Simulation summary

| Crystal | System | Method | Remark | CBM depth below vacuum [eV] |
|---|---|---|---|---|
| ZrSSe | 2D sheet, bilayer, one layer rotated by 180°, S directly above S | HSE06@PBE | - | 4.79 |
| InGaSSe | 2D sheet, 180°-twisted bilayer, Se-on-S stacking | r2SCAN+D3(BJ) | doubtful | 4.46 |
| MnBi2Te4 | 2D sheet, 2L, parallel orientation, Te eclipsing Te | LDA | - | 4.49 |
| Bi2SSe2 | 2D sheet, 2L, parallel orientation, Se eclipsing Se | PBEsol+D3(BJ) | - | 4.87 |
| GaSe | 2D sheet | HSE06 | - | 3.30 |
| PbBr2 | sheet, two layers, parallel, Br over Pb | r2SCAN | - | 4.12 |
| PbI2 | 2D sheet, bilayer, one layer rotated by 180°, I directly above I | r2SCAN+D3(BJ) | - | 3.63 |
| InGaS2 | 2D sheet | PBE+D3 | doubtful | 4.30 |
| CaCl2 | sheet, two layers, parallel, Cl over a deeper Cl | PBEsol+D3(BJ) | - | 2.63 |
| LaLuGeI2 | 2D sheet, 2L, parallel orientation, I eclipsing I | PBEsol+D3(BJ) | doubtful | 4.37 |
| ZrS2 | 2D sheet, 180°-twisted bilayer, S-on-Zr stacking | LDA | doubtful | 5.86 |
| GaS | 2D sheet, 180°-twisted bilayer, S-on-Ga stacking | PBE+D3 | - | 3.65 |